First-principles data

According to HSE06 on r2SCAN geometries, an O atom (neighbours In at 2.06 Å (which has 5 O), In at 2.08 Å (5 O), In at 2.17 Å (4 O); 2.54 Å from the defect) at interstitial H (charge -1; as H on metal; nearest metals In at 1.9 Å, Zn at 2.0 Å, In at 2.2 Å, In at 3.0 Å and In at 3.4 Å) in amorphous oxide of In and Zn in the atomic ratio 1:1 (remark: such values missed their lab check; a learned potential made the glass; usually not the lowest form at this charge; includes a lasting rearrangement of the glass) has a ¹⁷O quadrupole coupling constant (C_Q) of 5.48 MHz and an electric-field-gradient (EFG) asymmetry η of 0.64.
At the r2SCAN level, C on O's site next to Si on Hf's site in HfO2 (space group Pca21) (charge +1, at a 4-fold site of O, C1 symmetry, local vibrational mode: the highest of 4, an asymmetric O-C-Si stretch) (remark: its lab check passed, but had no case like this) shows a harmonic vibrational frequency of 983 cm-1, a harmonic frequency with ¹³C substituted for ¹²C at the defect C atom of 959 cm-1, a harmonic vibrational frequency with silicon-30 substituted for the defect's silicon-28 atom of 979 cm-1 and a harmonic vibrational frequency with ¹⁸O substituted for ¹⁶O at an O site 1.44 Å from the defect C atom of 972 cm-1.
According to r2SCAN, the nearest metal to an H on metal at an O vacancy holding two H (charge 0) in amorphous indium gallium zinc oxide with an atomic ratio of In:Ga:Zn = 3:1:2 (remark: such values missed their lab check; a learned potential made the glass; some sites include a lasting rearrangement of the glass) has an average absolute value of e²qQ/h (C_Q) for ⁶⁷Zn at 5 such sites occupied by zinc of 22.6 MHz, a minimum magnitude of the ⁶⁷Zn quadrupolar coupling constant C_Q over 5 sites where that atom is Zn of 10.6 MHz, a maximum magnitude of the ⁶⁷Zn quadrupolar coupling constant C_Q over 5 sites where that atom is Zn of 35.4 MHz and a ⁶⁷Zn C_Q magnitude std. dev. (1σ, 5 Zn sites) of 9.5 MHz.
At the PW6B95-D3(BJ)//ωB97X-D3(BJ) level, the gas-phase reaction IrClF5 + HCl → IrCl2F4 + HF (remark: the same calculation in ωB97M-V missed its lab check on activation energies; one step's saddle wasn't found in DFT; strong spin-orbit coupling is left out) shows a quartet-path TS enthalpy at 298 K, elementary step 2 of 2, from separated reactants of 72.9 kJ/mol.
At the r2SCAN on HSE06 geometries level, a substitutional lead impurity at the magnesium site in rock-salt MgO (charge +1, spin 1/2, about Oh symmetry, nucleus: Mg with 6 O at 2.06 to 2.16 Å, 3.06 Å from the atom with the most spin, mean of 12 alike) shows a ²⁵Mg quadrupolar coupling constant CQ of 2.37 MHz and a ∫(ρ↑ − ρ↓) dV over the atom's Voronoi cell of -0.002 electrons.
At the r2SCAN+rVV10 level, the reaction Al* + 3 F* + SiI4(g) → Al vacancy + AlF2I(g) + SiFI3(g) at a top Al atom (originally bonded to 5 F) on alpha-AlF3(11-20) (lateral cell area of 1.39 nm²) (remark: this method missed its lab check on which materials etch) shows a ΔE_overall per atom removed of 4.03 eV.
At the r2SCAN level, a pair made of a substitutional phosphorus impurity at the silicon site and a substitutional titanium impurity at the hafnium site in zircon-type HfSiO4 (charge 0, C2v symmetry, atom: the defect's P, with 4 O as neighbours) shows a single-atom spring constant k_max along the stiffest direction with all other atoms clamped of 70.5 eV/Å², an on-site force constant along the intermediate principal axis (all other atoms fixed) of 67.2 eV/Å² and an on-site force constant along the softest direction (all other atoms fixed) of 51.1 eV/Å².
According to ωB97M-V/SMD//B3LYP-D4, the aqueous reaction Si(OH)3-OH + H3O⁺ (acid hydrolysis of the Si-O bond) (1 further explicit water, etchant at 1 mol/L, associative path) (remark: this method missed its lab check; in ωB97M-V/SMD it lies below a neighboring minimum, so is no barrier from that side; with so few waters the separated reactants lie too high, so the etchant seems too reactive) has a Gibbs free energy of the first transition state (Si-O bond formation and H transfer) relative to the separated reactants at 25 °C of 55.6 kJ/mol and a free-energy change from the separated reactants to the second transition state (Si–O bond scission accompanied by hydrogen transfer) at 25 °C of 55.9 kJ/mol.
At the ωB97M-V/SMD//B3LYP-D4 level, the aqueous-phase reaction of H2O with SiH2(SiH3)-SiH3 (Si cluster model) that breaks the Si-Si bond (competing direct path, no adduct formed, not the lowest path found, 4 extra explicit waters, pure water) (remark: this method missed its lab check) shows a free energy of activation ΔG_act (25 °C, max. rise from reactants or any prior minimum) of 128.9 kJ/mol.
According to HSE06, Zn on Si's site near the interface of amorphous SiO2 on amorphous InGaZnO4 (model 2) (0.9 Å into the amorphous SiO2 from interface 2, at a site bonded to 4 O) (remark: one site in one model) has an integrated spin density in charge state -2 of 0.00 μB, a nearest-neighbor distance of the Zn atom, to O, charge state -2 of 1.862 Å and an IAO charge of the Zn atom, charge state -2 of 1.52 e.
According to PBEsol ΔSCF on HSE06 geometries, a Hf atom (bonded to 6 O at 1.94 to 2.59 Å and 1 Si at 2.96 Å; 2.0 Å from the defect's centre; 1.3 Å into the orthorhombic Hf0.5Zr0.5O2 from the interface) at an O vacancy (charge 0; 0.4 Å into the orthorhombic Hf0.5Zr0.5O2 from the interface) in a stack of orthorhombic Hf0.5Zr0.5O2(100) on amorphous SiO2 (remark: atoms' shifts narrowly missed their lab check; one small model of the interface; the alloy is an ordered stand-in; the frozen core made Hf's shifts 21% too large in test molecules) has a Hf 4f core-level binding energy shift, referenced to the mean line inside orthorhombic Hf0.5Zr0.5O2 without the defect of -0.29 eV, a ΔEIS(Hf 4f) relative to the mean line in defect-free o-Hf0.5Zr0.5O2 of -0.26 eV and a final-state binding-energy shift ΔE_final of Hf 4f w.r.t. the interior average of defect-free o-phase Hf0.5Zr0.5O2 of -0.03 eV.
According to r2SCAN, a pair made of a substitutional fluorine impurity at the sulfur site and a substitutional oxygen impurity at the sulfur site in molybdenite (MoS2) (space group P6_3/mmc, #194) (2H polytype, at the measured lattice, charge -1, Cs symmetry, local vibrational mode: the 3rd highest of 4) (remark: may lie within the host's longitudinal optical band) has a fractional contribution of the defect's oxygen atom to the kinetic energy of the mode of 0.88, a kinetic energy fraction of the mode localized on a Mo neighbor at 1.99 Å from the defect O of 0.03, a fractional contribution of the defect's fluorine atom to the kinetic energy of the mode of 0.03, a kinetic energy fraction of the mode localized on a Mo neighbor at 2.06 Å from the defect O of 0.03, a kinetic energy fraction of the mode localized on a Mo neighbor at 2.07 Å from the defect O of 0.02 and an inclination to the c axis of the motion of the oxygen atom in the defect of 74 deg.
At the rev-vdW-DF2 level, the band of the symmetric N-H stretch of weakly hydrogen-bonded NH2 bonded to Si (3 modes per cell) at the reacting site before the step N-H* + Ru(EtCp)(dmpd) → N-Ru(EtCp)* + Hdmpd (dmpd = 2,4-dimethylpentadienyl) on β-Si3N4(0001) with NH2 and NH coverages of 6.0 and 6.0 nm⁻² (lateral cell size 1.5 nm²) (remark: not checked against measurements) shows an IR intensity per cell with the field normal to the surface of 0.0 km/mol.
At the TASK level, a Si-site vacancy close to the SiO2/Si0.75Ge0.25(001) interface with relaxed Si0.75Ge0.25 (1.2 Å into the Si0.75Ge0.25 from interface 1, at a site bonded to 1 Ge + 1 O + 2 Si) (remark: one site in one model; includes a wider rearrangement of the stack; the carrier is trapped on other atoms nearby; its rebonding leaves an atom further out short of a bond; the same calculation in HSE06 missed its lab check) shows an effective correlation energy U_eff at charge state +1 of 1.73 eV.
According to HSE06 on r2SCAN geometries, an O atom (bonded to 2 In and 2 Zn; to 3 In and 1 Zn without the defect; 2.73 Å from the defect) at interstitial H (charge -1; as H on metal; nearest metals In at 1.9 Å, In at 1.9 Å, In at 2.3 Å, In at 3.0 Å and Zn at 3.6 Å) in amorphous oxide of In and Zn in the atomic ratio 5:1 (remark: such values missed their lab check; a learned potential made the glass; usually not the lowest form at this charge) has a ¹⁷O quadrupole coupling constant (C_Q) of -3.02 MHz.
According to LAK on r2SCAN geometries, ZnTe (space group F-43m) doped with 2.8×10²⁰ cm⁻³ Cl occupying 1.56% of the Te sublattice (neutral dopants in a periodic supercell, lattice constants fixed at the undoped r2SCAN+rVV10 values, without SOC) (remark: not checked against measurements) has a height of the L valley above the bottom of the conduction band in the pure host of 0.255 eV.
At the r2SCAN+rVV10//rev-vdW-DF2 level, Ir(C2H4)2Cp adsorbed on Si-terminated IrSi(011) (axes b < a < c) (remark: the same calculation in rev-vdW-DF2 missed its lab check) shows a formation energy (against Ir(C2H4)2Cp(g)) of -2.23 eV.
At the PBE0-D3(BJ)/SMD//B3LYP-D4 with no outer waters level, the aqueous conversion of [Hg(C2H7NO)(OH)]⁺ (distorted T-shaped, singlet, ligand bound by 1 alcohol OH and 1 amine N, protonated at coordinated alcohol O) to [Hg(C2H7NO)(OH)(H2O)]⁺ (T-shaped, singlet, ligand bound by 1 amine N, protonated at alcohol O) (balanced by liquid water; ligand, in any protonation state: ethanolamine) (remark: not checked against measurements) shows a standard Gibbs energy change at 25 °C of 11.1 kJ/mol.
At the TASK on r2SCAN+rVV10 geometries level, the TiN/o-HfO2/TiN stack in short circuit ((001)-oriented Pca2_1 film, Ti-terminated (111) electrodes) (8 cation planes thick, rock-salt TiN strained to fit the film, abrupt single-domain model, polarization counted from cubic fluorite, with 1/2 O removed for each outermost cation at its top interface) (remark: not checked against measurements; electrons in the film probably pin an interface's barrier; such voltages were far off in lab checks, mostly with the wrong sign) shows a built-in voltage (ΦBn,top − ΦBn,bottom)/q at D = 0 of -0.51 V.
According to r2SCAN, a substitutional aluminum impurity at the gallium site in monoclinic Ga2O3 (charge 0, at a 6-fold site of Ga, Cs symmetry, atom: the defect's Al, with 6 O as neighbours) has an Einstein frequency along the stiffest axis (all other atoms fixed) of 438 cm-1, a ν̃_E (intermediate-stiffness axis, all other atoms fixed) of 433 cm-1 and a ν̃_E (softest axis, all other atoms fixed) of 388 cm-1.
At the RPBE//rev-vdW-DF2 level, the bond-breaking step that turns adsorbed Hf(NH3)F2 into adsorbed Hf(NH3)F plus fluorine adatom on Hf/N-terminated HfN(100) (remark: this method puts whole depositions too far uphill) shows a reaction energy for separately adsorbed reactants and products of 0.84 eV.
According to r2SCAN, the 18 O atoms (those within 4 Å of the defect) at an O vacancy with one H 2.8 Å away (charge -1; as H on metal; the missing O was bonded to 4 In; the metals nearest to the vacant site are In at 1.8 Å, In at 2.1 Å, In at 2.1 Å, In at 2.6 Å and In at 3.7 Å) in amorphous-phase In2O3 (remark: not checked against measurements; a learned potential made the glass; it may ionize in a larger cell; metals trap two of the electrons, and in HSE06 such forms are almost never as stable as charge +1; without the cell's charged background, about 0.2 eV higher per unit of positive charge) has an average defect-induced change in the initial-state O 1s binding energy of the same atoms of 0.01 eV.
According to rev-vdW-DF2, CH3O* on Ir(100) (simulation cell of 1.19 nm² in the surface plane) has a Ē_f per adsorbate (θ = 0.8 nm⁻², zero of energy: CH4(g), H2O(g), H2(g)) of 0.59 eV, a Ē_f per adsorbate (θ = 2.5 nm⁻², zero of energy: CH4(g), H2O(g), H2(g)) of 0.59 eV, a Ē_f per adsorbate (θ = 4.2 nm⁻², zero of energy: CH4(g), H2O(g), H2(g)) of 0.64 eV, a Ē_f per adsorbate (θ = 5.0 nm⁻², zero of energy: CH4(g), H2O(g), H2(g)) of 0.66 eV, a Ē_f per adsorbate (θ = 6.7 nm⁻², zero of energy: CH4(g), H2O(g), H2(g)) of 0.69 eV and a Ē_f per adsorbate (θ = 7.6 nm⁻², zero of energy: CH4(g), H2O(g), H2(g)) of 0.82 eV.
At the ωB97M(2) with measured sublimation enthalpies and rev-vdW-DF2's formation energy of the solid level, the reaction of 5 Mo(C6H6)2 with 3 SiH4, both gaseous, to give solid Mo5Si3 plus 10 C6H6 and 6 H2 in the gas phase (remark: the same calculation in ωB97M-V missed its lab check) shows an enthalpy of reaction at 298 K of -10.01 eV.
At the r2SCAN level, GaAlAs2 in the P-4m2 structure with 3.12% substitution of Ga by Cd (3.4×10²⁰ cm⁻³) (ordered-alloy model without spin-orbit coupling, periodic arrangement of neutral dopant atoms, undoped bulk r2SCAN cell dimensions) (remark: not checked against measurements) shows a shift of the lowest split CBM level upon doping of 0.027 eV, a spectral weight of the lowest sublevel of the split CBM of 84 %, a shift with doping of the next-to-lowest level of the split conduction band minimum (CBM) of 0.145 eV and a spectral weight of the second-lowest sublevel of the split CBM of 12 %.
According to r2SCAN with semicore states, an O atom (bonded to 2 In and 2 Zn at 2.02 to 2.19 Å) in amorphous In-Zn oxide (In:Zn = 1:5) (defect-free, quenched sample 4) (remark: such values missed their lab check; a learned potential made the glass) has a ¹⁷O quadrupole coupling constant (C_Q) of -3.03 MHz.
According to DD-PBE0 on HSE06 geometries, a substitutional iron impurity at the aluminum site in wurtzite AlN (charge 0, spin 5/2, about C3v symmetry, nucleus: Al with 4 N at 1.89 to 1.90 Å, 4.97 Å from the atom with the most spin) (remark: the isotropic part lacks core polarization) has an isotropic ²⁷Al HFCC of 0.29 MHz and a b(²⁷Al) = (A∥ − A_iso)/2 of 0.20 MHz.
At the r2SCAN+rVV10//rev-vdW-DF2 level, H2 adsorbed on Mo(110) with a precoverage of 3.6 PF3 nm⁻² (simulation cell of 1.12 nm² in the surface plane) (remark: the same calculation in rev-vdW-DF2 missed its lab check on clean surfaces; it may split as it lands) shows a chemisorption or physisorption energy (negative if bound) of -0.46 eV.
At the r2SCAN on HSE06 geometries level, a substitutional iridium impurity at the titanium site in rutile TiO2 (charge +2, spin 3/2, about D2h symmetry, nucleus: Ti with 6 O at 1.93 to 2.06 Å, 3.63 Å from the atom with the most spin, mean of 4 alike) (remark: not checked against measurements) shows a nuclear quadrupole coupling constant CQ of ⁴⁷Ti of -21.5 MHz.
According to r2SCAN+rVV10, the band of the symmetric N-C stretch of CH3 bonded to N (one mode per cell) at the reacting site before the step O-H* + (O)2Hf(C5H5)(NMe2)* → (O)3Hf(C5H5)* + HNMe2 (earlier: HfCp(NMe2)3 binds at O-H and loses NMe2 as HNMe2, then the grafted group loses NMe2 as HNMe2 to another O-H) on a-SiO2 terminated by OH at an areal density of 4.1 nm⁻² (lateral cell size 1.5 nm²) (remark: one small patch, and a learned potential made the glass) has a mean length of the bonds involved in the stretch of 1.454 Å, a longitudinal Cartesian force constant between the bonded atoms of 19.8 eV/Å² and a participation of the named motion in the band of 56 %.
According to DD-r2SCAN, a substitutional zinc impurity at the yttrium site in cubic Y2O3 (space group Ia-3, #206) (Y sublattice position coordinated by 6 O atoms, mean separation 2.28 Å, total spin magnetization 3 μB (charge state +2), 2 μB (charge state +1), metastable state of the +1 defect) (remark: the same atoms are lower as another defect; the spin is unsure; the carrier changes its orbital on the way; the host also self-traps holes; from an extrapolated curve; such barriers missed their lab check, and real ones can be far lower) has a classical hole-capture energy barrier from the crossing of the configuration-coordinate curves, initial charge +1 of 0.00 eV.
At the r2SCAN+rVV10 level, polar orthorhombic HfO2 (space group Pca2_1) with 6.25% of the cations replaced by Ba and 6.25% by Mo (no applied stress, one quasirandom Hf28Ba2Mo2O64 supercell, single-domain homogeneous reversal, Pbcm-mediated, O crossing from one side of the cation planes to the other) (remark: this method missed its lab check; real films switch at far lower fields) shows an intrinsic coercive field from the maximum slope of the switching path, forward of 15.8 MV/cm and a homogeneous-switching coercive field from the path's steepest slope, backward of 14.4 MV/cm.